When BaSc2NbO6 (space group R32) is calculated with SevenNet-l3i5 (machine-learned potential) (remark: without LO-TO splitting), the highest Γ-point phonon frequency is 696 cm^-1.